{"compound": "CaCdO6Sr4", "space_group": "C2/m", "method": "DFT-r2SCAN", "remark": "doubtful", "hole effective mass (harmonic mean over directions) [mₑ]": 1.911}
{"compound": "C5GeSi4", "space_group": "I-4m2", "method": "mBEEF", "hole effective mass (harmonic mean over directions) [mₑ]": 0.469}
{"compound": "Br5CrLi2O", "space_group": "Cm", "method": "DFT-r2SCAN", "remark": "doubtful", "hole effective mass (harmonic mean over directions) [mₑ]": 2.534}
{"compound": "CdHgZn2Te4", "space_group": "I-4", "method": "r²SCAN+D3(BJ)", "hole effective mass (harmonic mean over directions) [mₑ]": 0.174}
{"compound": "Be5CdTe6", "space_group": "P31m", "method": "DFT-PBEsol", "hole effective mass (harmonic mean over directions) [mₑ]": 0.332, "GH [GPa]": 33.17, "Young's modulus E in the Hill approximation [GPa]": 83.16, "C11 [GPa]": 103.8, "C12 [GPa]": 36.84}
{"compound": "As2Ga4PSb", "space_group": "P-42m", "method": "SCAN+rVV10", "hole effective mass (harmonic mean over directions) [mₑ]": 0.084}
{"compound": "CaZrO3", "space_group": "R-3c", "method": "LDA (VWN)", "hole effective mass (harmonic mean over directions) [mₑ]": 0.721}
{"compound": "BCuGaKO4", "space_group": "I-4", "method": "r²SCAN+D4", "remark": "doubtful", "hole effective mass (harmonic mean over directions) [mₑ]": 8.332}
{"compound": "AgInGa4Te4Se4", "space_group": "P-42m", "method": "mTASK", "remark": "doubtful", "hole effective mass (harmonic mean over directions) [mₑ]": 0.434}
{"compound": "Ag3GaIn2O6", "space_group": "C2/m", "method": "r²SCAN+D4", "remark": "doubtful", "hole effective mass (harmonic mean over directions) [mₑ]": 0.850}
{"compound": "CaSe8Sr3", "space_group": "P2", "method": "DFT-PBEsol", "hole effective mass (harmonic mean over directions) [mₑ]": 0.922, "GH [GPa]": 18.56, "Young's modulus E in the Hill approximation [GPa]": 48.50, "highest Γ-point phonon frequency of the simulation cell [cm⁻¹]": 230.9, "E_mix (ref. SrSe2 and CaSe2, both C2/c) [meV atom⁻¹]": 3.167, "νH": 0.307}
{"compound": "Ag2AlGaS2Te2", "space_group": "P1", "method": "rev-vdW-DF2", "hole effective mass (harmonic mean over directions) [mₑ]": 0.265}